DFT results

TbPd6Au intermetallic in Fm-3m, No. 225 / r2SCAN, from the Fermi surface / mean plasma energy ħω_p 4.67 eV
SrAg2Zn2 in I4/mmm / r2SCAN, from the Fermi surface / mean plasma energy ħω_p 5.83 eV
Y2AlSi2 in Immm / r2SCAN, from the Fermi surface / mean plasma energy ħω_p 4.01 eV
platinum copper antimonide Pt5Cu4Sb in P-1, No. 2 / r2SCAN, from the Fermi surface / mean plasma energy ħω_p 5.28 eV